{"compound": "Mg3H4O5", "space_group": "P-3m1", "system": "under uniaxial strain of +1.6% in the [1-100] direction", "method": "PBE+D3(BJ)", "mean ε_trans [%]": -0.303}
{"compound": "TaC", "space_group": "F-43m", "method": "LAK", "density of states at the Fermi level [states/eV per atom]": 0.301, "mean Fermi velocity ⟨vF⟩ [10⁵ m/s]": 7.954}
{"compound": "Cr3FeAs4", "space_group": "P2/m", "method": "GGA-PBEsol", "total magnetic moment per atom [μB per atom]": 1.00}
{"compound": "LiInO2", "space_group": "R-3m", "method": "GGA-PBE", "V/N [Å3/atom]": 11.3}
{"compound": "Zn3InAlO6", "space_group": "R3m", "method": "r²SCAN", "lowest q = 0 optical phonon frequency ν_opt (minus sign if imaginary) [1/cm]": 54.95}
{"compound": "Bi2Sb", "space_group": "C2/m", "system": "+2% [001] uniaxial strain, lateral dimensions fixed", "method": "GGA-PBEsol", "ΔE vs. the undeformed cell [meV atom⁻¹]": 2.609, "tension-positive uniaxial stress [GPa]": 1.232}
{"compound": "K4PbI6", "space_group": "Pbam", "method": "HSE06@PBE", "computed minimum vertical band gap [eV]": 3.878}
{"compound": "ordered BaHf0.25Zr0.75O3", "space_group": "Im-3m", "method": "GGA-PBE", "electron band mass [m_0]": 0.47}
{"compound": "ordered Ga0.5Al0.5As0.5Sb0.5", "space_group": "R3m", "method": "PET-OMAD-S (machine-learned potential)", "Hill-averaged shear modulus GH [GPa]": 30.38, "Young's modulus E in the Hill approximation [GPa]": 76.83, "C11 [GPa]": 97.30, "C12 [GPa]": 31.46, "C13 [GPa]": 30.52, "C33 [GPa]": 109.8}
{"compound": "Mg3Co3Al7", "space_group": "P63/mmc", "method": "GGA-PBE", "total magnetic moment per atom [μB per atom]": 0.00}
{"compound": "Ti3GaN4", "space_group": "Pm-3m", "method": "GGA-PBE", "remark": "without LO-TO splitting", "ω_max(Γ) [1/cm]": 522}
{"compound": "TiW", "space_group": "Pm-3m", "system": "(001)-plane biaxial strain: -1%", "method": "PW91", "V/N [Å3/atom]": 16.0}